{"compound": "monoclinic TlBC4N4", "space_group": "C2/c, monoclinic", "system": "Ge_C, site fraction 1/16", "method": "PET-OMat-S (machine-learned potential)", "substitution energy E_sub [eV]": 2.43}
{"compound": "tetragonal Al5FeMn4", "space_group": "P4/mmm, tetragonal", "system": "v_Mn (q = 0) (site 2 of 2), supercell size: 40 atoms", "method": "DFT-PBEsol", "remark": "doubtful", "average outward displacement of the defect's nearest neighbors [Å]": -0.037, "largest displacement of a host atom [Å]": 0.085}
{"compound": "LiNbO3-type TiZnO3", "space_group": "R3c, rhombohedral", "system": "Mn_Zn, 25% Mn doping", "method": "PBEsol+DMFT", "max. long-lived d moment (PM state) [Bohr magnetons]": 4.781, "largest instantaneous d-shell magnetic moment [Bohr magnetons]": 4.804}
{"compound": "PdTl2F6", "space_group": "P-3m1", "system": "(10-11) surface, 10.4 Å film", "method": "HISS", "conduction band minimum below the vacuum level [eV]": 4.81}